A two-dimensional structure of ZnTiAs2S8 (C2, #5) (2 layers) was studied in rev-vdW-DF2, where its energy of cleavage equals 0.30 J/m².

A two-dimensional structure of ordered In0.5Ga0.5S (P-3m1, #164) (2 layers) was studied in rev-vdW-DF2, where its computed energy band gap equals 1.42 eV.

Within PBEsol, AgFeAs (P4/nmm, #129) (remark: doubtful) is found to have a mean density of states in a window of roughly ±0.4 eV centred on EF of 0.513 states/eV per atom.

MoSSe (P-3m1, #164) was studied in LDA, where its computed minimum direct energy gap equals 1.584 eV.